Simulation summary

Ru (0001), bare, reaction [C5H7O2]* + Ru(tmm)(CO)3 → [C5H7O2]Ru(tmm)(CO)2* + CO (Ru(tmm)(CO)3 = tricarbonyl(trimethylenemethane)ruthenium) at a full inhibitor layer of acetylacetone (enol) (bound by Hacac → C5H7O2* + ½ H2; 2.5 per nm²), less one molecule per cell,, 1.57 nm² cell; r²SCAN+rVV10 (remark: not checked against measurements; other bonds change too); adsorbed-product state energy with respect to the isolated reactants: -0.92 eV; ΔE, separated reactants → separated products: -0.30 eV
intergranular diffusion of Ir_i along the (111)[1-10] symmetric tilt CSL boundary (Σ = 3) in the CsCl-type phase of IrAl; RPBE (remark: not checked against measurements); migration activation energy E_a,m parallel to [1-10]: 2.54 eV; migration activation energy E_a,m parallel to [11-2]: 2.54 eV; migration barrier along the easiest direction, referenced to bulk: 1.97 eV; migration barrier in the easiest direction minus the bulk's, plus the segregation energy: -5.86 eV
m-HfO2, Sn_Hf, net spin 1 μB at charge -1 and 0 μB at charge -2; HISS (remark: one charge is never the lowest (negative U); this method missed its lab check); transition level ε(2-/-) measured from the VBM: 5.04 eV; transition level ε(2-/-) measured down from the CBM: 1.53 eV
gaseous Ru(C2H4)⁺, quartet, cation of: (ethylene)ruthenium; ωB97X-D3(BJ); net Hirshfeld charge on the Ru atom: 0.80 e; Hirshfeld partial charge on the coordinated ethylene: 0.20 e; Hirshfeld spin population on the Ru atom: 2.91; Hirshfeld spin population on the ethylene ligand: 0.09
barium-doped HfO2 in the polar Pca2_1 phase, Ba on 3.12% of cation sites with compensating V_O on 1.56% of O sites, (001) film at -1% biaxial strain, one quasi-random Hf31BaO63 cell, uniform polarization reversal with the polar and spacer layers swapping roles; DFT-LDA (remark: the same calculation in r2SCAN+rVV10 missed its lab check; real films switch at far lower fields); intrinsic coercive field for forward switching, from the steepest slope of the energy path: 15.8 MV/cm; intrinsic coercive field from max. dE/dP along the path, backward switching: 13.8 MV/cm
alpha-Ge, Sb_Ge, charge +1, no free-carrier scattering, 1e20 defects/cm³; HSE06 (partly with r²SCAN force constants) + T-matrix and Boltzmann transport (remark: the same calculation in r2SCAN missed its lab check on dopants that give free carriers); κ_L at 200 K: 81.6 W m-1 K-1; κ_L at 400 K: 41.2 W m-1 K-1; κ_L at 600 K: 27.5 W m-1 K-1
reaction MoH2Cl2(g) → MoHCl2(g) + H(g); PBE0-D3(BJ)//ωB97X-D3(BJ) (remark: not checked against measurements); bond dissociation energy (BDE) at 0 K: 2.40 eV
a Ge dangling bond (backed by two Ge and one O) with added H near the interface of Al2O3 on Ge(001), 0.8 Å into the Ge from interface 1, the upper (001) face of Ge against Al2O3; r2SCAN meta-GGA (remark: one site in one model; a lower structure may be missing; not checked against measurements); passivation reaction energy ΔE_r (products minus reactants, H2 molecules as the atom reservoir, E_F at mid-gap of Ge): -0.56 eV
gaseous InMe2(iBu)⁺, doublet, cation of: isobutyldimethylindium; ωB97X-D3(BJ); net Hirshfeld charge on the In atom: 0.73 e; Hirshfeld charge per methyl ligand: -0.04 e; Hirshfeld charge on the isobutyl ligand: 0.34 e; Hirshfeld spin population on the In atom: 0.14; unpaired spin population on each methyl ligand from Hirshfeld analysis: 0.04; Hirshfeld spin population on the isobutyl ligand: 0.77
gas-phase reaction MgCp(NMe2) → MgCp + NMe2; a collision-limit estimate on CCSD(T)//PBE0-D3(BJ) (remark: not checked against measurements); log10 of the upper limit to the high-pressure-limit rate constant (s⁻¹) at 200 °C: -12.5; log10 of the upper limit to the high-pressure-limit rate constant (s⁻¹) at 300 °C: -7.0; log10 of the upper limit to the high-pressure-limit rate constant (s⁻¹) at 400 °C: -3.1
slab model of the orthorhombic Pca21 ZrO2 (101) surface (free-standing, 8 cation layers), polar axis c, with 1 × (O replaced by 2 Cl) on each face per 37 Å² cell, faces named by its polarization as cut; r²SCAN+rVV10 (remark: not checked against measurements; the film left that phase as it relaxed, and what it became depends on the search); ⟨d_bond⟩ in cation layer 7 from the P+ face: 2.139 angstrom; ⟨d_bond⟩ in cation layer 8 from the P+ face: 2.173 angstrom
MoSi2, [1-11] step on the (110) surface, C11b structure, unreconstructed, one layer high, from the vicinal (4 3 -1) surface with terraces 13.7 Å wide, second lowest-energy edge termination in PBEsol at midway chemical potentials, whose least coordinated atom is Si with 5 neighbours, with 1 more Si atom per period than the crystal and its terraces would have, for the Si atom with 9 neighbours within 3.13 Å; DFT (PBEsol); outward displacement from the bulk position normal to the vicinal surface: 0.19 angstrom; average bond length change relative to bulk: 1.7 %